First-principles data

| Crystal | Case | Functional | Remark | Highest harmonic vibrational wavenumber of the guest in the rigid glass [cm^-1] | Harmonic wavenumber ν̃ of the 2nd highest guest mode in a rigid glass matrix [cm^-1] | Harmonic vibrational frequency of the guest's 3rd highest mode with the glass atoms frozen [cm^-1] | Harmonic vibrational frequency of the guest's 4th highest mode with the glass atoms frozen [cm^-1] | Harmonic vibrational frequency of the guest's 5th highest mode with the glass atoms frozen [cm^-1] | Harmonic vibrational frequency of the guest's 6th highest mode with the glass atoms frozen [cm^-1] |
|---|---|---|---|---|---|---|---|---|---|
| amorphous SiO2 of ordinary density, built by bond switching | one H2O molecule, at one cell's lowest site, centred 2.67 Å from the nearest atom of the undisturbed glass, closest contact H to O 1.87 Å, at rest | r2SCAN+rVV10 | the glass is a bond-switching model | 3790 | 3680 | 1610 | 520 | 450 | 370 |